sodium superoxide (NaO₂) [Pnnm]; r²SCAN; modulus of elasticity in shear: 11 GPa; tensile modulus: 31 GPa
Be₂BaN₂ [I4/mcm]; r²SCAN+rVV10; modulus of elasticity in shear: 65 GPa; tensile modulus: 163 GPa
La2HgSb4 [P-4m2]; r²SCAN; modulus of elasticity in shear: 26 GPa; tensile modulus: 67 GPa
Ag₂SrGe₂ [I4/mmm]; r²SCAN; modulus of elasticity in shear: 36 GPa; tensile modulus: 91 GPa